First-principles data

| Compound | Symmetry | System | Theory | Remark | Result |
|---|---|---|---|---|---|
| Cs3MgBr5 | I4/mcm | gap: HSE06, wavelength: 589, thickness: 500 | r²SCAN+rVV10 with independent particles and HSE06's gap, where absorption reaches 1 per μm | by direct transitions alone, 0.14 eV above the indirect gap | E(α = 1 μm⁻¹) 5.31 eV |
| VTcF6 | R-3 | - | HSE06+D3 | - | E_form -2.65 eV/atom |